Computed values

GeSi7C8 in R3m, -3% uniaxial strain along [0001], other dimensions held by GFN1-xTB (tight binding) → m_e* 0.60 mₑ
hcp Cu in P63/mmc by revPBE (remark: without LO-TO splitting) → top zone-centre optical mode 229 cm⁻¹